Calculated properties

formula & symmetry & system & functional & remark & result \\
\hline
trigonal VTaP2 & P-3m1 & - & PET-OMat-S (machine-learned potential) & - & volume 14.6 Å^3/atom \\
monoclinic ordered Sn0.5Ge0.25Si0.25 & C2 & under uniaxial strain of +2.4% in the [100] direction & v2-sregTM & - & mean density of states in a window of roughly ±0.2 eV centred on E_F 0.014 states/eV per atom \\
NbAs & P4/nmm & - & r²SCAN & - & mean density of states in a window of roughly ±0.2 eV centred on E_F 0.414 states/eV per atom; mean carrier speed at the Fermi energy 3.789 10⁵ m/s; orientationally averaged unscreened plasma frequency 3.991 eV; intraband plasma frequency ω_p (E ∥ ab) 4.571 eV; Drude plasma frequency for light polarized along c 2.446 eV; ρ × λ (directional average) 17.45 10⁻¹⁶ Ω m² \\
tetragonal Hf2WSb & P4/mmm & - & PET-OMat-S (machine-learned potential) & - & lowest optical-branch frequency at the BZ center (negative for an imaginary mode) 91.05 cm-1 \\
rhombohedral KIrSe2 & R3m & - & HSE & - & average electron effective mass 0.33 mₑ \\
Si3C2Ge & I-4m2 & +3% biaxial strain in the (100) plane, other dimensions held & GFN1-xTB (tight binding) & - & mean density of states in a window of roughly ±0.2 eV centred on E_F 0.080 states/eV per atom \\
Cd3ZnSe3Te & Cm & at 4.5 GPa & Stillinger-Weber (force field) & - & volume 25.9 Å^3/atom \\
rhombohedral AsSeBr & R3m & - & r2SCAN+D3(BJ) & - & direction-averaged hole mass m_h (harmonic mean) 0.681 mₑ \\
rhombohedral CsRbK2ZnP2 & R3m & - & r²SCAN & without LO-TO splitting & highest Γ-point phonon frequency 419 cm-1 \\
trigonal Ni3Co4Ge2 & P-3m1 & - & DFT-LDA & doubtful: it includes the strain energy of another functional's geometry & heat of formation -0.14 eV atom⁻¹ \\
Mg2CdZnSe4 & P-4m2 & - & PET-OMat-S+D3(BJ) (machine-learned potential) & - & lowest optical-branch frequency at the BZ center (negative for an imaginary mode) 38.84 cm-1; orientation-averaged phonon thermal conductivity at room temperature 5.667 W/(m·K); κ_L perpendicular to c at room temperature 6.485 W/(m·K); lattice thermal conductivity κ_L along c at room temperature 4.032 W/(m·K); mean phonon thermal conductivity κ_ph at room temperature, excluding phonon-isotope scattering 5.871 W/(m·K) \\
MgSc2C & R-3m & - & GGA-PBEsol & without LO-TO splitting & highest Γ-point phonon frequency 484 cm-1 \\
LaRhGa6 & P4/mmm & - & r²SCAN & - & volume 18.7 Å^3/atom \\
Ga3AlAs2Sb2 & P3m1 & - & GGA-PBEsol & - & lowest optical-branch frequency at the BZ center (negative for an imaginary mode) 36.01 cm-1 \\
BaAuIn3 & I4mm & +2% biaxial strain in the (110) plane & r²SCAN & - & mean density of states in a window of roughly ±0.2 eV centred on E_F 0.382 states/eV per atom; elastic strain energy 5.564 meV/atom; average in-plane stress (tensile positive) 1.535 GPa \\
tetragonal Mn2FeGa & P4/mmm & - & MACE-MPA-0 (machine-learned potential) & - & G_Hill 55.37 GPa; isotropic Young's modulus in the Voigt–Reuss–Hill (VRH) scheme 145.9 GPa; elastic stiffness constant C11 209.8 GPa; elastic stiffness constant C12 67.37 GPa; elastic stiffness constant C13 125.7 GPa; elastic stiffness constant C33 142.2 GPa \\
hexagonal Mo6As5P & P-62m & - & PET-OMat-S (machine-learned potential) & - & bulk modulus 185 GPa \\
HfPd2Si2 & I4/mmm & - & PET-OMAD-S (machine-learned potential) & - & heat of formation -0.80 eV atom⁻¹ \\
ThGeSe & I4/mmm & - & HISS & - & mean density of states in a window of roughly ±0.4 eV centred on E_F 0.129 states/eV per atom \\
hexagonal ordered In0.5Al0.5Ag3 & P-6m2 & - & MACE-MPA-0 (machine-learned potential) & - & heat of formation -0.05 eV atom⁻¹ \\
K2FeGeTe4 & I-42m & - & GGA-PBEsol & - & bulk modulus 20 GPa \\
Ca2Y2AgAuTe6 & Amm2 & +2% biaxial strain in the (001) plane & r2SCAN+SOC & - & calculated energy band gap 0.92 eV \\
Ag3VSe4 & P-43m & - & r²SCAN & - & lowest optical-branch frequency at the BZ center (negative for an imaginary mode) 32.75 cm-1; orientation-averaged phonon thermal conductivity at room temperature 1.337 W/(m·K); mean phonon thermal conductivity κ_ph at room temperature, excluding phonon-isotope scattering 1.339 W/(m·K) \\
orthorhombic Hf6Nb2MoIn3 & Cmmm & - & AM05 & - & calculated energy band gap 0.00 eV \\
orthorhombic CdPb2S3 & Immm & (001) in-plane biaxial strain of +0.8% & WC & - & elastic strain energy 1.148 meV/atom; average in-plane stress (tensile positive) 0.936 GPa \\
rhombohedral ScMnFeCo3 & R3m & - & PBEsol+DMFT & - & maximum long-time d-shell magnetic moment in the paramagnetic phase 3.734 Bohr magnetons; highest instantaneous on-site magnetic moment of the d electrons 3.853 Bohr magnetons \\
delafossite CuInO2 & R-3m & - & r2SCANh & - & calculated minimum vertical band gap 2.153 eV \\
rhombohedral CaCu4P2 & R-3m & (0001) in-plane biaxial strain of +1% & HISS & - & mean density of states in a window of roughly ±0.2 eV centred on E_F 0.058 states/eV per atom; elastic strain energy 2.090 meV/atom; average in-plane stress (tensile positive) 2.308 GPa \\
Ca4ZnSe5 & I-4m2 & - & WC & - & heat of formation -1.53 eV atom⁻¹ \\
orthorhombic BaCd2F6 & Immm & - & GGA-PBEsol & - & heat of formation -2.69 eV atom⁻¹ \\
tetragonal Cu2GeS4 & I-42m & - & DFT-LDA & - & mean density of states in a window of roughly ±0.2 eV centred on E_F 0.774 states/eV per atom \\
orthorhombic Pd3Cu & Pmm2 & - & EAM (force field) & without LO-TO splitting & highest Γ-point phonon frequency 217 cm-1 \\